DFT results

With DFT (PBEsol), we obtain for HfRu2Cd (P4/mmm, tetragonal) a longitudinal speed of sound in a polycrystal of 4.869 km/s, a transverse speed of sound in a polycrystal of 2.496 km/s and an elastic Debye temperature of 329.9 K.

Calculations on EuCa3Zn2 (P4mm, tetragonal) with PET-OMat-S (machine-learned potential) yield a shear modulus (Hill average) of 16.37 GPa, a Young's modulus (Hill average) of 39.53 GPa, an elastic constant C11 of 45.64 GPa, an elastic constant C12 of 11.29 GPa, an elastic constant C13 of 13.63 GPa and an elastic constant C33 of 35.11 GPa.

With r2SCAN meta-GGA, we obtain for Y2CoRu3P4 (C222, orthorhombic) a density of 7.319 g/cm³, a mean distance to the nearest neighbour of 2.448 Å, a lattice constant a of 5.600 Å, a lattice constant b of 9.609 Å, a lattice constant c of 5.598 Å and a mean distance from Co to its 4 nearest neighbours of 2.291 Å.

Calculations on Mo2BSn (P6_3/mmc, hexagonal) with PET-OMat-S (machine-learned potential) yield a bulk modulus of 155 GPa.